* monoclinic Gd₂O₃, Eu(Gd) (site 2 of 3), substitution level 1/12: DFT (r2SCAN) total spin moment per cell 83 μB, maximum site-projected spin moment 6.917 μB
* GeGa4Se7 [Pc], neutral Ga vacancy (site 1 of 4), 48-atom cell: DFT (LDA) (remark: doubtful) total spin moment per cell 0.481 μB, maximum site-projected spin moment 0.211 μB
* V₂Mg₃O₈ [Cmce], Ga(Mg) (site 2 of 2), substitution level 1/6: DFT (r2SCAN) total spin moment per cell 1 μB, maximum site-projected spin moment 0.364 μB
* TaScO₄ [P2/m], neutral V(Ta), supercell size: 24 atoms: DFT (LDA) (remark: doubtful: the cell, or its vacuum, may be too small for this result) total spin moment per cell 3 μB, maximum site-projected spin moment 0.914 μB
* Ga₂SbBi [P-4m2], neutral V(Bi), supercell size: 32 atoms: DFT (LDA) (remark: doubtful) total spin moment per cell 0.001 μB, maximum site-projected spin moment 0.000 μB
* BaH2O7Cl2 [C2/c], Se substituting for Cl, 1 in 4: AM05 total spin moment per cell 1 μB, maximum site-projected spin moment 0.195 μB
* wurtzite-derived Mg₂PN₃, Se(N) (next to 2 P), substitution level 1/18: DFT (LDA) total spin moment per cell 0.999 μB, maximum site-projected spin moment 0.131 μB
* 3R-GaCuO₂, Re(Ga), 7.69% Re-doped: DFT-PBEsol (remark: doubtful: the moment doesn't fit the electron count, so bands are partly filled on this k-mesh) total spin moment per cell 2.518 μB, maximum site-projected spin moment 1.397 μB
* thortveitite-type Sc₂Si₂O₇, Sr(Sc), substitution level 1/6: DFT-PBEsol total spin moment per cell 0.999 μB, maximum site-projected spin moment 0.163 μB
* Al₂GaInP₄ [P-4m2], neutral V(In), supercell size: 32 atoms: r2SCAN+D4 (remark: doubtful: the moment doesn't fit the electron count, so bands are partly filled on this k-mesh) total spin moment per cell 2 μB, maximum site-projected spin moment 0.260 μB
* β-ZnP₂, Pd(P) (site 4 of 4), 6.25% Pd-doped: TASK (remark: doubtful) total spin moment per cell 0.333 μB, maximum site-projected spin moment 0.080 μB
* Mg7ZnO8 [Pmmm], N substituting for O (site 1 of 4), 1 in 16: DFT (r2SCAN) total spin moment per cell 1 μB, maximum site-projected spin moment 0.520 μB
* Na₂RbCsS₂ [P4mm], neutral V(Na), supercell size: 48 atoms: N12 (remark: doubtful: the moment doesn't fit the electron count, so bands are partly filled on this k-mesh) total spin moment per cell 0.502 μB, maximum site-projected spin moment 0.055 μB
* Rb₂GeClBr₃ [Immm], neutral V(Br) (6-fold site), supercell size: 35 atoms: vdW-DF2 total spin moment per cell 1 μB, maximum site-projected spin moment 0.301 μB
* InCd₂AgS₄ [I-42m], Ti(In), substitution level 1/5: DFT (LDA) (remark: doubtful: the moment doesn't fit the electron count, so bands are partly filled on this k-mesh) total spin moment per cell 0.750 μB, maximum site-projected spin moment 0.760 μB
* TlSnCl3 [R-3], neutral Tl vacancy, 30-atom cell: MS-PBEl total spin moment per cell 1 μB, maximum site-projected spin moment 0.356 μB